DFT results

crystal & space group & functional & remark & highest phonon wavenumber at q = 0 (without LO–TO splitting) [1/cm] \\
\hline
TiGeO4 & Cmmm & r2SCAN & without LO-TO splitting & 826 \\